Computed values

When Nd₂SeS₂ (Pnma) is calculated with HSE06+D3, the energy of formation is -2.39 eV per atom. In the lab, AgSbSe2 (Fm-3m) shows a band gap of 0.58 eV (298 K). We ran HSE06 on silver antimony selenide (Pnma) and found that its calculated band gap is 1.54 eV. When the neutral cobalt vacancy in RuCoSi₂ (P2₁) is calculated with r2SCAN, the change of the net moment by a vacancy is 1.9 μB. When ZnCa₂GeO₅ (Pnma) is calculated with PBEsol, the net moment is 0.00 μB per atom. We ran r2SCAN on Ca₆GeO₈ (Fm3̄m) and found that its energy of formation is -2.95 eV per atom. We ran r2SCAN on Y₅Ge₄Se₁₄ (C2/m) and found that its energy of formation is -1.25 eV per atom. When B6P (R-3m) is measured, the density is 2.6 g/cm³ (crystal or theoretical maximum density). When boron subphosphide (R3̄m) is calculated with HSE06+D3, the calculated least direct gap is 3.49 eV and the density is 2.68 g/cm³. When Bi₄K₅SbS₁₀ (R3̄m) is calculated with r2SCAN+rVV10, the net moment is 0.00 μB per atom. When NbHf₃C₃N (Pm3̄m) is calculated with r2SCAN, the shear modulus is 205 GPa and the Young's modulus is 491 GPa. When VBO4 (P21/c) is calculated with r2SCAN, the mean surface energy of the equilibrium shape is 0.35 J/m², the share of the equilibrium shape on its main form of face is 24 %, the flatness of the equilibrium shape is 1.05, the elongation of the equilibrium shape is 1.09, the sphericity of the equilibrium shape is 0.89 and the formation energy of a 5 nm particle is -2.452 eV per atom. When Na3TaSe4 (I-43m) is calculated with r2SCAN+rVV10, the net moment is 0.00 μB per atom. When Ru₂SrO₄ (P2₁/m) is calculated with r2SCAN (remark: the magnetic order is undecided), the net moment is 0.29 μB per atom. When Fe₆NbGe₆ (Immm) is calculated with r2SCAN, the shear modulus is 87 GPa and the Young's modulus is 217 GPa. We ran r2SCAN on the (111) surface of FeGa2 (P4/mmm) and found that its surface energy is 1.47 J/m². When Zr5Ge2 (C2/c) is calculated with r2SCAN, the bulk modulus is 114 GPa. When Ta₃Na₄B₈ (P3̄m1) is calculated with r2SCAN, the energy of formation is -0.41 eV per atom.